Calculated properties

compound & symmetry & method & remark & mixing energy relative to ScInN2 and ScAlN2 in the Pmmn structure [meV/atom] \\
\hline
InAlSc2N4 & Pmm2, #25 & PBEsol & doubtful: the cell and its end members may not have kept one structure & 63.83 \\